Experimentally, BaO (Fm-3m) has a shear modulus of 36.7 GPa (rock salt, 280 K, adiabatic, Hill average of single-crystal constants, ultrasonic pulse), a C11 of 125.7 GPa (single crystal, 293 K, ultrasonic), a C12 of 48.1 GPa (single crystal, 293 K, ultrasonic), a C44 of 35.5 GPa (single crystal, 293 K, ultrasonic) and a Poisson's ratio of 0.282 (rock salt, 280 K, adiabatic, Hill average of single-crystal constants, ultrasonic pulse).
Task: estimate the SevenNet-0 (machine-learned potential) result for rock-salt BaO (space group Fm-3m, No. 225).
Answer: Hill-averaged shear modulus GH 31.32 GPa, Young's modulus E in the Hill approximation 81.62 GPa, elastic tensor component C11 110.9 GPa, elastic tensor component C12 48.07 GPa, elastic tensor component C44 31.25 GPa and νH 0.303

Q: What does TASK give for a MgS(101) slab (space group P42/mnm, No. 136) (thickness t = 10.5 Å)?
A: The E_vac − E_VBM is 6.6 eV.

Q: What does PBEsol give for Cd substituting for Al (13-fold site) in Co3CuAl4 (space group P4/mmm) (1 in 16)?
A: The ΔE_sub is 1.6 eV.

Q: What does vdW-DF3-opt1 give for the (100) surface of PtAg3 (space group I4/mmm) (4.0 Å film) (remark: doubtful: it includes the strain energy of another functional's geometry)?
A: The specific surface energy is 1.4 J m⁻².